First-principles data

Crystal, Space group, Case, Functional, Remark, Result
GeSi₂, I4₁/amd, -1% axial strain in the [100] direction, Tersoff (force field), -, "elastic strain energy 0.935 meV/atom; uniaxial stress (+ tensile, − compressive) -1.430 GPa"
Sc6CoNi3Zn2, I4mm, +1.6% biaxial strain in the (001) plane, MACE-MPA-0 (machine-learned potential), -, elastic strain energy 4.146 meV/atom; ⟨σ∥⟩ (tension positive) 2.459 GPa
orthorhombic tridymite (silica), C222₁, +1.6% axial strain along [100] at fixed cross-section, non-SCC DFTB (tight binding), -, "elastic strain energy 0.669 meV/atom; uniaxial stress (+ tensile, − compressive) 0.993 GPa"
ordered Mg₀.₇₅Zn₀.₂₅Se, Amm2, (010) in-plane biaxial strain of -1%, CHGNet 0.3.0 (machine-learned potential), -, elastic strain energy 0.586 meV/atom; ⟨σ∥⟩ (tension positive) -0.400 GPa
ordered Hf₀.₅Ti₀.₅SiS₄, I4̄m2, -2.25% axial strain in the [100] direction, DFT-PBEsol, -, "elastic strain energy 4.610 meV/atom; uniaxial stress (+ tensile, − compressive) -3.443 GPa"
ScGaAlN₃ (scandium gallium aluminum nitride), P3m1, +0.5% axial strain in the [11̄00] direction, PET-OMat-S (machine-learned potential), -, "elastic strain energy 0.271 meV/atom; uniaxial stress (+ tensile, − compressive) 1.688 GPa"
AgSnSb, F-43m, "+2.25% uniaxial strain along [001], other dimensions held", DFT (LDA), -, "elastic strain energy 3.383 meV/atom; uniaxial stress (+ tensile, − compressive) 2.044 GPa"
ordered W₀.₅Mo₀.₅S₁.₅Se₀.₅, P3m1, +2.4% axial strain in the [0001] direction, r2SCAN+D3(BJ), -, "elastic strain energy 1.335 meV/atom; uniaxial stress (+ tensile, − compressive) 1.061 GPa"
wurtzite ZnO, P63mc, +2.25% shear strain between [0001] and [1-100], PET-OMat-S (machine-learned potential), -, elastic strain energy 0.839 meV/atom; shear stress 0.936 GPa
2H-molybdenum ditelluride, -, (0001) in-plane biaxial strain of +1%, rev-vdW-DF2, -, elastic strain energy 2.026 meV/atom; ⟨σ∥⟩ (tension positive) 1.458 GPa
intermetallic MgTiRuIr, F4̄3m, (111) in-plane biaxial strain of +1%, PET-MAD-S 1.6 (machine-learned potential), -, elastic strain energy 2.647 meV/atom; ⟨σ∥⟩ (tension positive) 2.898 GPa
Ca₃Cu₂Zn₂P₄ (calcium copper zinc phosphide), P3̄m1, -4.5% axial strain along [0001] at fixed cross-section, DFT-PBEsol, -, "elastic strain energy 13.10 meV/atom; uniaxial stress (+ tensile, − compressive) -5.333 GPa"
hexagonal GST-147, P3̄m1, +1.5% axial strain in the [112̄0] direction, rVV10, -, "elastic strain energy 1.198 meV/atom; uniaxial stress (+ tensile, − compressive) 0.768 GPa"
zinc-blende GaN, F-43m, +2.4% biaxial strain in the (110) plane, Stillinger-Weber (force field), -, elastic strain energy 15.89 meV/atom; ⟨σ∥⟩ (tension positive) 9.075 GPa
Cd₂GeSe₄, I4̄2m, (001) in-plane biaxial strain of +2.4%, DFT-PBEsol, -, elastic strain energy 2.434 meV/atom; ⟨σ∥⟩ (tension positive) 0.599 GPa
Na₂ZnSiS₂Se₂, Fmm2, (010) in-plane biaxial strain of -1.2%, PET-OMAD-S (machine-learned potential), -, elastic strain energy 1.993 meV/atom; ⟨σ∥⟩ (tension positive) -1.129 GPa
Na₂GeMoN₄, I4̄, +1.6% axial strain along [001] at fixed cross-section, PET-OMat-S+D3(BJ) (machine-learned potential), -, "elastic strain energy 1.245 meV/atom; uniaxial stress (+ tensile, − compressive) 1.764 GPa"
ordered MoS₀.₅Te₁.₅, P3̄m1, (0001) in-plane biaxial strain of -3%, r2SCAN+rVV10, -, elastic strain energy 25.36 meV/atom; ⟨σ∥⟩ (tension positive) -6.028 GPa
Al₂GeS, I4̄2d, (110) in-plane biaxial strain of -1%, SG4, -, elastic strain energy 1.939 meV/atom; ⟨σ∥⟩ (tension positive) -1.381 GPa
ordered In₀.₅Al₀.₅As₀.₇₅Sb₀.₂₅, R3m, +1% axial strain in the [11̄00] direction, SG4, -, "elastic strain energy 0.374 meV/atom; uniaxial stress (+ tensile, − compressive) 0.579 GPa"
NaBrF₂, P6₃/mmc, -1% axial strain in the [0001] direction, BEEF-vdW, -, "elastic strain energy 0.415 meV/atom; uniaxial stress (+ tensile, − compressive) -0.575 GPa"
Ba₂Cu₃S₅ (barium copper sulfide), Cmmm, (001) in-plane biaxial strain of +2%, PET-MAD-S 1.6 (machine-learned potential), -, elastic strain energy 9.283 meV/atom; ⟨σ∥⟩ (tension positive) 2.918 GPa
ordered Hg₀.₇₅Zn₀.₂₅Se, R3m, "under biaxial strain of +2% in the (112̄0) plane, other dimensions fixed", r2SCANh, -, elastic strain energy 8.211 meV/atom; ⟨σ∥⟩ (tension positive) 2.263 GPa
Ag₂P₂O₇, C2/m, strained +2.25% in shear between [001] and [010], MACE-MPA-0 (machine-learned potential), -, elastic strain energy 0.631 meV/atom; shear stress 0.654 GPa
ordered AlP₀.₅As₀.₂₅Sb₀.₂₅, Amm2, (001) in-plane biaxial strain of +0.75%, DFT-PBEsol, -, elastic strain energy 0.828 meV/atom; ⟨σ∥⟩ (tension positive) 0.785 GPa
wurtzite boron phosphide, P6₃mc, +0.8% axial strain in the [112̄0] direction, DFT-PBEsol, -, "elastic strain energy 0.897 meV/atom; uniaxial stress (+ tensile, − compressive) 3.146 GPa"
CrB4, Immm, "+1.6% uniaxial strain along [100], other dimensions held", MACE-MPA-0 (machine-learned potential), -, "elastic strain energy 3.050 meV/atom; uniaxial stress (+ tensile, − compressive) 8.118 GPa"
Ga3AlAs2Sb2, Pmm2, "+1.6% biaxial strain in the (100) plane, other dimensions held", DFT-r2SCAN, -, elastic strain energy 6.081 meV/atom; ⟨σ∥⟩ (tension positive) 2.276 GPa
ZrMoS₄ (zirconium molybdenum sulfide), Pmmn, +3.6% axial strain along [100] at fixed cross-section, GFN1-xTB (tight binding), doubtful: it relaxed to a cell whose proportions differ from the given one's by over 8%, "elastic strain energy 9.198 meV/atom; uniaxial stress (+ tensile, − compressive) 3.865 GPa"
ordered Mg₀.₂₅Hg₀.₅Zn₀.₂₅Se, R3m, +1.6% axial strain in the [0001] direction, DFT-r2SCAN, -, "elastic strain energy 1.428 meV/atom; uniaxial stress (+ tensile, − compressive) 1.074 GPa"
Sb₃AlNAs₃, Cm, (001) in-plane biaxial strain of -1.5%, DFT-r2SCAN, doubtful: it relaxed to a cell whose proportions differ from the given one's by over 8%, elastic strain energy 2.596 meV/atom; ⟨σ∥⟩ (tension positive) -1.074 GPa
ordered ZnGeP₁.₅Sb₀.₅, C2, -2.4% axial strain in the [010] direction, DFT-PBEsol, -, "elastic strain energy 3.041 meV/atom; uniaxial stress (+ tensile, − compressive) -1.841 GPa"